Computed values

[PBE] trigonal iridium ditelluride (IrTe₂) [#164], Nb at the Ir position (Nb_Ir), 25% Nb: electronic density of states near the Fermi level (within about 0.4 eV) = 0.369 states/eV per atom
[PBEsol] trigonal AlIn₂AsSb₂ [#156]: electronic density of states near the Fermi level (within about 0.4 eV) = 0.064 states/eV per atom
[r2SCAN+rVV10] orthorhombic Pd₂Pt₂GeSi [#47]: electronic density of states near the Fermi level (within about 0.4 eV) = 0.310 states/eV per atom
[LDA] rhombohedral platinum (Pt) [#166], neutral Pt self-interstitial (Ptᵢ), under +2.4% of biaxial strain in the (111) plane, 27-atom cell: electronic density of states near the Fermi level (within about 0.4 eV) = 1.346 states/eV per atom
[PBE] tetragonal GaCo₃Fe₂ [#123]: electronic density of states near the Fermi level (within about 0.4 eV) = 0.549 states/eV per atom, spin polarization near EF = -33.19 %, largest local magnetic moment (spin contribution) = 2.799 μ_B
[revPBE] TaRu2Al [P4/mmm], Ag substituting for Ru, 1 in 16 (remark: doubtful: the average over energy may be far from the value at the Fermi level itself, and can even change the other way): electronic density of states near the Fermi level (within about 0.4 eV) = 0.318 states/eV per atom
[LDA] W2HfSnS8 [Pmm2]: electronic density of states near the Fermi level (within about 0.4 eV) = 0.426 states/eV per atom
[PBE] trigonal PtTiS₂Se₂ [#164], Sc at the Ti position (Sc_Ti), 1 in 4: electronic density of states near the Fermi level (within about 0.4 eV) = 0.235 states/eV per atom
[r2SCAN] trigonal Pt₃S₂Se₄ [#156], Br at the S position (Br_S) (site 2 of 2), 1 in 8: electronic density of states near the Fermi level (within about 0.4 eV) = 0.230 states/eV per atom
[PBE] rhombohedral ordered Hf₀.₅Zr₀.₅C [#166], neutral Zr-on-Hf antisite (Zr_Hf), under +1% of biaxial strain in the (0001) plane ({111} on the underlying cubic axes), 32-atom cell: electronic density of states near the Fermi level (within about 0.4 eV) = 0.159 states/eV per atom
[r2SCAN] WMo3 [P4/mmm], Nb substituting for W, under +1.5% of biaxial strain in the (001) plane, 25% Nb: electronic density of states near the Fermi level (within about 0.4 eV) = 0.494 states/eV per atom
[PBEsol] TiIrO4 [P-421m]: electronic density of states near the Fermi level (within about 0.4 eV) = 0.370 states/eV per atom
[PW91] orthorhombic Al₄Cu₂NiPt [#25]: electronic density of states near the Fermi level (within about 0.4 eV) = 0.253 states/eV per atom
[revPBE] rhombohedral ordered Si₂.₅Ge₁.₅C [#160]: electronic density of states near the Fermi level (within about 0.4 eV) = 0.144 states/eV per atom
[PBEsol] trigonal Al₆Cu₂AgCo [#156], Cd at the Cu position (Cd_Cu) (next to 3 Ag and 8 Al), 1 in 6: electronic density of states near the Fermi level (within about 0.4 eV) = 0.244 states/eV per atom
[PW91] Nb4Se7Te [P3m1] (remark: doubtful): electronic density of states near the Fermi level (within about 0.4 eV) = 0.740 states/eV per atom